Calculated properties

formula  symmetry  theory  remark  ΔE$_{mix}$ vs. P21/m CaLaAlS$_4$ and P21/m CaLaGaS$_4$ [meV/atom]
monoclinic Ca$_2$La$_2$AlGaS$_8$  Pm  PBEsol0  doubtful: it includes the strain energy of another functional's geometry  0.110